{"formula": "AlLaSi₂", "sg": "P3̄m1, No. 164", "case": "(101̄2) face", "xc": "r2SCAN meta-GGA", "γ_surf [J/m2]": 0.78}
{"formula": "Ti₃HfN₂", "sg": "Amm2, No. 38", "case": "(010) face", "xc": "r2SCAN meta-GGA", "γ_surf [J/m2]": 2.35}
{"formula": "Ti₂LuNaO₆", "sg": "Pmn2₁, No. 31", "case": "(110) face", "xc": "r2SCAN meta-GGA", "γ_surf [J/m2]": 1.30}
{"formula": "AlSe", "sg": "R3m, No. 160", "case": "(0001) face", "xc": "r2SCAN+rVV10", "γ_surf [J/m2]": 0.12}
{"formula": "Ti₂CaBaO₆", "sg": "Amm2, No. 38", "case": "(102) face", "xc": "r2SCAN meta-GGA", "remark": "may be polar", "γ_surf [J/m2]": 2.42}
{"formula": "HfCa₄N₄", "sg": "P1̄, No. 2", "case": "(011̄) face", "xc": "r2SCAN meta-GGA", "γ_surf [J/m2]": 1.07}
{"formula": "fcc Ce", "case": "(110) face", "xc": "r2SCAN meta-GGA", "γ_surf [J/m2]": 1.18}
{"formula": "MgCu₂SiTe₄", "sg": "I4̄2m, No. 121", "case": "(001) face", "xc": "r2SCAN+rVV10", "remark": "may be polar", "γ_surf [J/m2]": 1.00}
{"formula": "cubic Laves phase Pt₂Ca", "case": "(331) face", "xc": "r2SCAN+rVV10", "γ_surf [J/m2]": 1.70}
{"formula": "FeAl3Si2", "sg": "Pbcn", "case": "(010) surface, no spin", "xc": "r2SCAN meta-GGA", "γ_surf [J/m2]": 1.50}
{"formula": "Sr2ZnN2", "sg": "I4/mmm", "case": "(110) surface", "xc": "r2SCAN meta-GGA", "γ_surf [J/m2]": 0.59}
{"formula": "Au₆Pd", "sg": "R3̄m, No. 166", "case": "(0001) face", "xc": "r2SCAN meta-GGA", "γ_surf [J/m2]": 1.08}